Calculated properties

## fluorinated monoclinic HfO2(-111) with 18.3 × 10¹⁴ F atoms/cm², recoil ejection of HfF from the surface, kick 25° from the outward normal at a random open azimuth to the group HfF as a whole, which has 3 Hf-O and 4 Hf-F bonds to the surface and whose Hf lies 1.78 Å below the highest atom, 1.31 nm² cell at 0 K, one trajectory after a recoil of 13.0 eV, the departing fragment being the kicked atoms with any ligands that hung on them, less any that have broken away
r2SCAN molecular dynamics results
remark: may be off, as the trajectory didn't conserve energy well
F_max, restoring force on the departing fragment: 4.60 eV/Å
rise of the departing fragment at the greatest force: 2.30 Å